DFT results

formula & space group & case & functional & remark & result \\
\hline
B diffusion in bulk hcp Ru & - & - & RPBE & the same calculation in r2SCAN missed its lab check & activation energy including any defect formation 1.67 eV \\
gas-phase ion-pair formation e⁻ + Pt(CO)3(py) → Pt(CO)2(py)⁻ (as loosely held pieces) + CO⁺ + e⁻ & - & py: pyridine & B2GP-PLYP-D3(BJ)//ωB97X-D3(BJ) & not checked against measurements & thermochemical threshold energy at 0 K 14.19 eV \\
the gas-phase ion-pair formation e⁻ + YEt2(NH2) → YEt(NH2)⁺ (rearranged) + C2H5⁻ + e⁻ & - & - & B2GP-PLYP-D3(BJ)//ωB97X-D3(BJ) & not checked against measurements & thermochemical threshold energy at 0 K 8.29 eV \\
Cl-terminated Si(111) (one Cl per top-layer Si atom) & - & surface Si atom (bonded to 3 Si, and to F of the adsorbate; 1.3 Å below the adsorbate-free surface's top heavy atom) beside reacted F2 (split into 2 × F (on Si)), 0.87 nm⁻² coverage & r2SCAN+rVV10 & other products may be lower & shortest bond length Si-Si 2.36 Å; longest bond length Si-Si 2.37 Å; bond length Si-F (to the adsorbate) 1.60 Å \\
normal spinel MgAl$_2$O$_4$ & - & substitutional potassium on the aluminum site (KAl) & HSE06 & - & emission width at 300 K (electron capture at charge -1) 0.74 eV \\
ZnO & - & complex formed by substitutional silver on the zinc site and substitutional sodium on the zinc site (AgZn–NaZn), charge 0, spin 1, about Cs symmetry, nucleus: Ag with 4 O at 2.06 to 2.13 Å, part of the defect and with the most spin & HSE06 & - & net spin on the atom (in its Voronoi cell) 0.601 electrons; net s spin on the atom (in its PAW sphere) -0.013 electrons; net p spin on the atom (in its PAW sphere) 0.013 electrons; net d spin on the atom (in its PAW sphere) 0.572 electrons; net f spin on the atom (in its PAW sphere) 0.002 electrons \\
reaction O$_2$* → 2 O* on Ir(211) precovered with 1.6 hfac per nm² & - & 1.82 nm² cell, hfac: hexafluoroacetylacetonate & harmonic transition-state theory on optB88-vdW//rev-vdW-DF2 & the same calculation in rev-vdW-DF2 missed its lab check on clean surfaces' barriers & log10 of the forward rate constant in s⁻¹ (200 °C) 13.0; log10 of the forward rate constant in s⁻¹ (300 °C) 13.1; log10 of the forward rate constant in s⁻¹ (400 °C) 13.1; log10 of the backward rate constant in s⁻¹ (300 °C, per site at unit coverages) -4.2 \\
a-In$_2$O$_3$ with interstitial O & - & at a site where it rests at charge 0 as a peroxide ion, with O bonded to In at 2.20 Å, In at 2.49 Å, In at 2.58 Å, In at 2.65 Å, and O bonded to In at 2.21 Å, In at 2.27 Å, In at 2.31 Å, Fermi level at the conduction band minimum, against ½O2 & DD-PBE0 & a learned potential made the glass; not checked against measurements, and a related check on crystals missed; one site in one model & formation energy (charge -2) -0.71 eV \\
mono-H-terminated Ge(100)-(2×1) (one H bonded to each dimer atom) & - & etch step Br(g) → Br (on its neighbour Ge), with none of the surface's bonds parted (the first reaction of Br• near the Ge-Ge back bond of (*Ge)GeBr3; once the site has reacted with 2 HBr), in-plane supercell area: 1.28 nm2 & rev-vdW-DF2//r2SCAN+rVV10 & r2SCAN+rVV10 missed its lab check on barriers; a barrierless path may exist; a lower path may exist; another bond may react more easily; its electronic state is in doubt; semilocal DFT tends to lower or remove radicals' barriers; the etchant has already bound at the start; the saddle covers only part of the step; the saddle may be that of another motion & reverse barrier 0.08 eV \\
In-Ga-Zn oxide (amorphous, 2:3:1 metal atomic ratio) & - & Ga atom (neighbours O at 1.89, 1.91, 1.94, 2.00 and 2.01 Å; nearest metal In at 3.11 Å), melt-quench model no. 6, without defects & LAK ΔSCF on r2SCAN geometries & not checked against measurements; a learned potential made the glass & core-level Ga 2p binding-energy shift (relative to its element's mean in the defect-free film) -0.10 eV \\
single Co adatom on a coherently strained Rh bilayer on a substrate of Cu(111) & - & - & PBEsol & not checked against measurements; a lower route may have been missed; probably depends on the cell's size; the added element's arrangement is assumed & hopping diffusion barrier in the second easiest direction 0.525 eV; barrier for exchange with a surface atom 0.874 eV \\
amorphous Ga-Zn oxide (Ga:Zn = 1:5) & - & Zn atom (bonded to 4 O; 3.14 Å from the defect) at an O vacancy with one H 2.3 Å away (charge -1; as H on metal; the missing O was bonded to 1 Ga and 3 Zn; the metals nearest to the vacant site are Zn at 1.3 Å, Ga at 1.5 Å, Zn at 2.0 Å, Zn at 2.4 Å and Zn at 3.5 Å) & HSE06 on r2SCAN geometries & such values missed their lab check; a learned potential made the glass; metals trap two of the electrons, and in HSE06 such forms are almost never as stable as charge +1 & quadrupole coupling C_Q of ⁶⁷Zn 32.0 MHz \\
monoclinic ZrO$_2$ & P2$_1$/c & substitutional cobalt on the zirconium site (CoZr), charge -1, spin 2, about C1 symmetry, nucleus: O with 1 Co at 1.89 Å and 2 Zr at 2.06 to 2.16 Å, 1.89 Å from the atom with the most spin & HSE06 & - & principal ¹⁷O hyperfine value (smallest in size) -13.5 MHz; principal ¹⁷O hyperfine value (middle in size) -16.7 MHz; principal ¹⁷O hyperfine value (largest in size) -27.6 MHz; core-polarization part of the isotropic ¹⁷O hyperfine coupling 7.29 MHz \\
orthorhombic (Pca2_1) Hf$_{0.5}$Zr$_{0.5}$O$_2$(001) ferroelectric capacitor with Ti-terminated TiN(111) electrodes at zero bias & - & 8 cation planes thick, ordered alloy, rock-salt TiN strained to fit the film, abrupt single-domain model, polarization counted from cubic fluorite, with 1 O added for each outermost cation at its top interface, polarized away from the top interface & RPBE on r2SCAN+rVV10 geometries & not checked against measurements; the film became distorted at an interface & out-of-plane electric field in the film (negative if it opposes the polarization) -6.1 MV/cm \\
Rh(hfac)(CO)$_2$* → Rh(CF$_3$C(O)CC(CF$_3$)O)(CO)$_2$* + H* on Rh(111) at 4.5 C$_2$H$_5$ per nm² precoverage & - & 1.57 nm² cell, hfac: hexafluoroacetylacetonate & rev-vdW-DF2 & the barrier may be too high, as the path starts above the reactants' lowest state & C-H distance in the transition state (breaking bond) 1.50 Å; magnitude of the transition state's imaginary frequency (rigid slab) 801 cm-1; net Bader charge on the adsorbate in the transition state -1.08 e; zero-point correction to the forward barrier -0.23 eV \\
HfN & Fm$\bar{3}$m & indium diffusion via vacancies, on the Hf sublattice, in a pair with one Hf vacancy & optB86b-vdW on r2SCAN geometries & the same calculation in r2SCAN missed its lab check & activation energy of diffusion at a fixed vacancy concentration 4.44 eV \\
In-Ga-Zn oxide (amorphous, 1:1:4 metal atomic ratio) & - & In atom (bonded to 6 O; 3.84 Å from the defect) at an O vacancy with one H 3.0 Å away (charge -1; as H on metal; the missing O was bonded to 1 In and 2 Zn; the metals nearest to the vacant site are In at 1.5 Å, Zn at 1.7 Å, Zn at 2.6 Å, Ga at 3.1 Å and Zn at 3.1 Å) & r2SCAN & such values missed their lab check, which had only other elements; a learned potential made the glass; metals trap two of the electrons, and in HSE06 such forms are almost never as stable as charge +1 & quadrupole coupling C_Q of ¹¹⁵In 99 MHz; field-gradient asymmetry η 0.69 \\
a-InZnO (In:Zn = 5:1) & - & O atom (bonded to 1 In and 3 Zn at 1.94 to 2.10 Å), melt-quench model no. 6, without defects & r2SCAN & such values missed their lab check; a learned potential made the glass & quadrupole coupling C_Q of ¹⁷O 1.45 MHz; field-gradient asymmetry η 0.77 \\
α-cristobalite SiO2(101) with 4.9 single silanols per nm² & - & band of the torsion of OH bonded to Si (one mode per cell) at the reacting site before the step O-HfI3* + H → O-HfI2* + HI (earlier: HfI4 binds at O-H and loses I as HI), 1.6 nm² cell & rev-vdW-DF2 & such values missed their lab check in r2SCAN+rVV10 & harmonic wavenumber 449 cm-1 \\
a-InGaO (In:Ga = 1:5) & - & O atom (bonded to 3 Ga; 3.61 Å from the defect) at interstitial H (charge +1; as a hydroxyl; nearest metals Ga at 2.4 Å, Ga at 2.6 Å, Ga at 2.9 Å, Ga at 2.9 Å and In at 3.1 Å) & r2SCAN & such values missed their lab check; a learned potential made the glass; includes a lasting rearrangement of the glass & quadrupole coupling C_Q of ¹⁷O 3.88 MHz; field-gradient asymmetry η 0.69 \\
hafnon (HfSiO$_4$) & - & substitutional iron on the hafnium site (FeHf), charge -2, spin 2, about D2d symmetry, nucleus: Fe with 8 O at 2.16 to 2.39 Å, part of the defect and with the most spin & r2SCAN on HSE06 geometries & transition-metal guests' couplings missed their lab check; the orbital term is left out, and may be large & isotropic ⁵⁷Fe hyperfine coupling a -19.4 MHz; axial ⁵⁷Fe hyperfine coupling b (A∥ = a + 2b) 5.44 MHz \\
monoclinic Ga$_2$O$_3$ & - & complex formed by substitutional aluminum on the gallium site and substitutional zirconium on the gallium site (AlGa–ZrGa), defect charge +1, Ga site with CN = 6, host d(Ga–O) = 1.94–2.07 Å & r2SCAN & - & Bader charge of O (one atom 1.2 Å from the defect's centre) -1.39 e; Bader charge of O (one atom 1.4 Å from the defect's centre) -1.40 e; Bader charge of O (one atom 2.4 Å from the defect's centre) -1.39 e; Bader charge of O (one atom 2.5 Å from the defect's centre) -1.39 e; Bader charge of O (mean over 2 atoms 2.6 Å from the defect's centre) -1.33 e; Bader charge of Ga (one atom 2.8 Å from the defect's centre) 2.00 e \\
4H-SiC & - & complex formed by substitutional gallium on the silicon site and substitutional gallium on the silicon site (GaSi–GaSi), 4H polytype, charge -1, spin 1/2, on the hexagonal site of Si and the hexagonal site of Si, about Cs symmetry, nucleus: C with 3 Si at 1.85 to 1.87 Å and 1 Ga at 2.03 Å, 3.14 Å from the atom with the most spin, mean of 2 alike & HSE06 & - & isotropic ¹³C hyperfine coupling a 19.9 MHz; axial ¹³C hyperfine coupling b (A∥ = a + 2b) 12.9 MHz; net spin on the atom (in its Voronoi cell) 0.127 electrons; net s spin on the atom (in its PAW sphere) 0.005 electrons; net p spin on the atom (in its PAW sphere) 0.072 electrons \\
Au & Fm-3m & Co on Au's site at the top of the slip by 1/6[11-2] on (111) & r2SCAN & not checked against measurements & segregation energy (on the site nearest the fault plane, negative if bound) 0.053 eV; segregation energy (on the lowest site near the fault, negative if bound) 0.001 eV; change in the fault energy per 1% of sites (estimated for a dilute random solution) 0.8 mJ/m² \\